Simulation summary

Within PBEsol, tantalum digermanide in P6$_2$22, No. 180 is found to have a heat of formation of -0.33 eV/atom. Within PBEsol, Ge2Si3 in C2/m is found to have a heat of formation of 0.01 eV/atom. Within PBEsol, FeCoP in P-62m is found to have a heat of formation of -0.64 eV/atom. Within SevenNet-l3i5 (machine-learned potential), Nb3AsP2 in Imm2 is found to have a heat of formation of -0.89 eV/atom. Within LDA, Sc$_2$GaBAl$_4$N$_8$ in I$\bar{4}$m2, No. 119 (remark: doubtful: it includes the strain energy of another functional's geometry) is found to have a heat of formation of -1.43 eV/atom. A free-standing 2D crystal of In$_5$GaSe$_6$ in Cm, No. 8 (1L) was studied in PET-MAD-S 1.6+D3(BJ) (machine-learned potential), where its heat of formation equals -0.60 eV/atom. ordered IrNiGe$_{0.75}$Si$_{1.25}$ in Pm, No. 6 was studied in r2SCAN, where its heat of formation equals -0.50 eV/atom. ordered Ga$_{0.5}$Al$_{0.5}$N in P3m1, No. 156 was studied in PBEsol, where its heat of formation equals -1.07 eV/atom.